B1 Cl1 N2 Zn2 (#15) by PBEsol → electron effective mass m* 0.37 m0
Rb2PtF4Cl2 (I4/mmm) by optB88-vdW → electron effective mass m* 0.67 m0
CsRb3TlBr5 (P1) by PBEsol (remark: doubtful) → electron effective mass m* 0.62 m0
InAlS2 (P-1) by SCAN+rVV10 → electron effective mass m* 0.18 m0
Br1 H1 I1 Y1 (#186) by rVV10 → electron effective mass m* 0.86 m0
Cd1 Mg4 O6 Zn1 (#164) by mBJ → electron effective mass m* 0.65 m0
Hf2CN4 (P-3m1) by LDA → electron effective mass m* 1.16 m0
Al1 H1 K1 Sb1 (#160) by PBEsol → electron effective mass m* 0.36 m0